{"compound": "hydroxylated m-ZrO2(-111) surface (4.5 bridging OH/nm²)", "system": "reaction O-H* + HfCl4 → O-HfCl3* + HCl at a full inhibitor layer of acetylacetone (enol) (bound by Hacac + OH* → C5H7O2* + H2O; 3.0 per nm²), surface cell area 1.33 nm²", "method": "optB88-vdW//r2SCAN+rVV10", "remark": "not checked against measurements; from a constrained structure, not a true saddle", "apparent barrier (transition state vs. separated reactants) [eV]": 0.26, "activation energy Ea referenced to the adsorbed state [eV]": 0.76, "ETS(inhibited) − ETS(uninhibited), each at its best site [eV]": 2.37}
{"compound": "(2×1)-reconstructed Si(100) carrying one Cl on every dimer atom", "system": "etch step (*Ge)2(*SiCl)SiCl + Cl(g) → (*Ge)2SiCl2 + *SiCl• (Cl• breaking the Si-Si dimer bond; Ge in place of two of the site's Si neighbours), 1.18 nm² supercell", "method": "HSE06-D3(BJ)//r2SCAN+rVV10", "remark": "this method missed its lab check on barriers; its electronic state is in doubt; other bonds change too; semilocal DFT tends to lower or remove radicals' barriers; the etchant has already bound at the start; the path was followed in a higher electronic state; the saddle may be that of another motion; without the halogen atom's spin-orbit coupling", "energy of the transition state relative to the isolated reactants [eV]": -0.77}
{"compound": "bare W(110)", "system": "reaction [C2H5O]* + MoCl5 → Cl* + [C2H5O]MoCl4* at a full inhibitor layer of ethanol (bound by EtOH → C2H5O* + ½ H2; 6.7 per nm²), less one molecule per cell,, 1.48 nm² cell", "method": "rev-vdW-DF2//r2SCAN+rVV10", "remark": "not checked against measurements; from a constrained structure, not a true saddle; the reference layer relaxed to a lower form; the top may be a constrained point on the way into the layer", "apparent barrier (transition state vs. separated reactants) [eV]": -0.73}
{"compound": "low-density a-SiO2", "system": "reaction Si-O + H2O → Si-OH + H-O of one molecule with one Si-O bond, minimum over the sampled bonds of this type", "method": "rev-vdW-DF2 on r2SCAN+rVV10 geometries", "remark": "barely checked against measurements; the glass is a bond-switching model; probably about 0.2 eV too low, to judge by coupled cluster on molecules", "reaction barrier measured from the free molecule and the empty glass [eV]": 0.44}
{"compound": "clean Co(0001) surface", "system": "reaction Ru(tmm)(CO)3 → Ru(tmm)(CO)2* + CO* (Ru(tmm)(CO)3 = tricarbonyl(trimethylenemethane)ruthenium) at a full inhibitor layer of ethanol (bound by EtOH → C2H5O* + ½ H2; 5.4 per nm²), less one molecule per cell,, surface cell area 1.47 nm²", "method": "r2SCAN+rVV10", "remark": "not checked against measurements; from a constrained structure, not a true saddle; the reference layer relaxed to a lower form; the top may be a constrained point on the way into the layer", "apparent barrier (transition state vs. separated reactants) [eV]": 0.59, "ETS(inhibited) − ETS(uninhibited), each at its best site [eV]": 3.27}
{"compound": "amorphous Si3N4 film surface with NH2 and NH site densities of 4.3 and 4.3 nm⁻², respectively", "system": "reaction [C2H2N3]* + MoO2Cl2 → Cl* + [C2H2N3]MoO2Cl at a full inhibitor layer of 1,2,4-triazole (bound by triazole + NH2* → C2H2N3* + NH3; 3.4 per nm²), less one molecule per cell,, surface cell area 1.16 nm²", "method": "ωB97M-V//r2SCAN+rVV10", "remark": "not checked against measurements; its edge-sharing tetrahedra may be unusually reactive; one patch of a glass that a learned potential made; the slab has a lower form", "apparent barrier (transition state vs. separated reactants) [eV]": 1.37, "activation energy Ea referenced to the adsorbed state [eV]": 2.94, "reaction energy to the adsorbed products, relative to the separated reactants [eV]": -0.44, "reaction energy from the separated reactants to the separated products [eV]": 0.40}
{"compound": "clean Mo(110) surface", "system": "reaction Mo(NtBu)2(NMe2)2 → Mo(NtBu)(NMe2)2* + NtBu* (Mo(NtBu)2(NMe2)2 = bis(tert-butylimido)bis(dimethylamido)molybdenum) at a full inhibitor layer of 3-hexyne (bound by hexyne → C6H9* + ½ H2; 3.3 per nm²), surface cell area 1.54 nm²", "method": "optB88-vdW//r2SCAN+rVV10", "remark": "not checked against measurements; from a constrained structure, not a true saddle; its electronic state is in doubt", "apparent barrier (transition state vs. separated reactants) [eV]": 5.31, "activation energy Ea referenced to the adsorbed state [eV]": 6.30, "ETS(inhibited) − ETS(uninhibited), each at its best site [eV]": 9.53}
{"compound": "clean Ru(0001) surface", "system": "reaction [C5H14NSi]* + SiH2(NEt2)2 → NEt2* + [C5H14NSi]SiH2(NEt2)* (SiH2(NEt2)2 = bis(diethylamino)silane) at a full inhibitor layer of (dimethylamino)trimethylsilane (bound by SiMe3(NMe2) → SiC5H14N* + ½ H2; 1.9 per nm²), surface cell area 1.57 nm²", "method": "optB88-vdW//r2SCAN+rVV10", "remark": "not checked against measurements; from a constrained structure, not a true saddle", "apparent barrier (transition state vs. separated reactants) [eV]": 2.58, "activation energy Ea referenced to the adsorbed state [eV]": 3.28}
{"compound": "clean Cu(111) surface", "system": "reaction Zr(NMe2)4 → C8H23N4Zr* + H* (by C-H scission; Zr(NMe2)4 = tetrakis(dimethylamido)zirconium) at a full inhibitor layer of acetic acid (bound by AcOH → C2H3O2* + ½ H2; 6.7 per nm²), surface cell area 1.48 nm²", "method": "r2SCAN+rVV10", "remark": "not checked against measurements; an unconfirmed saddle; the inhibitors move aside, over an unknown barrier", "apparent barrier (transition state vs. separated reactants) [eV]": 0.44, "activation energy Ea referenced to the adsorbed state [eV]": 1.04, "ETS(inhibited) − ETS(uninhibited), each at its best site [eV]": 1.65}
{"compound": "amorphous HfO2 with 6.7 OH per nm²", "system": "reaction O-H* + Hf(NMe2)4 → O-Hf(NMe2)3* + HNMe2 (Hf(NMe2)4 = tetrakis(dimethylamido)hafnium) at a full inhibitor layer of bis(dimethylamino)dimethylsilane (bound by SiMe2(NMe2)2 + H* → SiC4H12N* + C2H7N; 1.7 per nm²), 1.19 nm² cell", "method": "r2SCAN+rVV10", "remark": "not checked against measurements; includes a rearrangement of the surface; one patch of a glass that a learned potential made; the top may be a constrained point on the way into the layer", "apparent barrier (transition state vs. separated reactants) [eV]": 0.06, "ETS(inhibited) − ETS(uninhibited), each at its best site [eV]": 2.12}
{"compound": "amorphous Al2O3 with 7.2×10¹⁴ OH/cm²", "system": "reaction O-H* + GaCl3 → O-GaCl2* + HCl, surface cell area 1.11 nm²", "method": "HSE06-D3(BJ)//r2SCAN+rVV10", "remark": "r2SCAN+rVV10 missed its lab check on barriers; one patch of a glass that a learned potential made; other bonds change too; the saddle covers only part of the step; the slab has a lower form", "apparent barrier (transition state vs. separated reactants) [eV]": -0.99}
{"compound": "a-SiCN:H (39 at.% H, Si36N22C28H54)", "system": "reaction Si-CH3 + H2 → Si-H + CH4 of one molecule with one Si-CH3 bond, one site picked for a low-lying TS, d(Si–C) = 1.87 Å, attacked Si bound to 2 N + 2 C, leaving C to 3 H + 1 Si, ∠Si–C–X = 109°, 110°, 114°", "method": "r2SCAN+rVV10", "remark": "barely checked against measurements; the glass is a bond-switching model; other bonds change too; probably about 0.2 eV too low, to judge by coupled cluster on molecules", "reaction barrier measured from the free molecule and the empty glass [eV]": 2.56, "Ea (from the molecule's lowest state next to the bond) [eV]": 2.65}
{"compound": "organosilicate glass (SiCOH) with one methyl group to three Si (modelled as Si30C10O55H30)", "system": "reaction Si-O + HF → Si-F + H-O of one molecule with one Si-O bond, at one 1.64 Å bond picked for a low transition state, with the attacked Si bonded to 3 O and 1 C, and the leaving O to 2 Si at an angle of 124° to the bond", "method": "r2SCAN+rVV10", "remark": "barely checked against measurements; the glass is a bond-switching model; probably about 0.2 eV too low, to judge by coupled cluster on molecules", "reaction barrier measured from the free molecule and the empty glass [eV]": 0.51, "Ea (from the molecule's lowest state next to the bond) [eV]": 0.93}
{"compound": "bare TiN(100)", "system": "reaction MoCl5 → MoCl4* + Cl* at a full inhibitor layer of trimethoxy(phenyl)silane (bound by SiPh(OMe)3 → SiC8H11O2* + CH3O*; 1.1 per nm²), less one molecule per cell,, 1.78 nm² cell", "method": "rev-vdW-DF2//r2SCAN+rVV10", "remark": "not checked against measurements", "apparent barrier (transition state vs. separated reactants) [eV]": -5.44, "activation energy Ea referenced to the adsorbed state [eV]": 0.78, "ETS(inhibited) − ETS(uninhibited), each at its best site [eV]": -0.61, "reaction energy to the adsorbed products, relative to the separated reactants [eV]": -6.46}
{"compound": "amorphous TiO2 with 4.1×10¹⁴ OH/cm²", "system": "reaction [C4H10O3P]H* + HfCl4 → [C4H10O3P]HfCl3* + HCl at a full inhibitor layer of butylphosphonic acid (bound by BuPO3H2 + OH* → PC4H10O3* + H2O; 3.4 per nm²), less one molecule per cell,, surface cell area 1.46 nm²", "method": "ωB97M-V//r2SCAN+rVV10", "remark": "not checked against measurements; an unconfirmed saddle; one patch of a glass that a learned potential made; the reference layer relaxed to a lower form", "apparent barrier (transition state vs. separated reactants) [eV]": -0.72, "activation energy Ea referenced to the adsorbed state [eV]": 0.74}
{"compound": "Si22C22O33H66 supercell representing low-k OSG (SiCOH) with one terminal methyl per Si", "system": "reaction Si-CH3 + NH3 → Si-NH2 + CH4 of one molecule with one Si-CH3 bond, one typical bond, r = 1.85 Å, θ(Si–C–X) = 110°/111°/112°, nearest neighbors of attacked Si: 3 O and 1 C, of leaving C: 3 H and 1 Si", "method": "r2SCAN on r2SCAN+rVV10 geometries", "remark": "barely checked against measurements; the glass is a bond-switching model; probably about 0.2 eV too low, to judge by coupled cluster on molecules", "reaction barrier measured from the free molecule and the empty glass [eV]": 2.49, "Ea (from the molecule's lowest state next to the bond) [eV]": 2.18}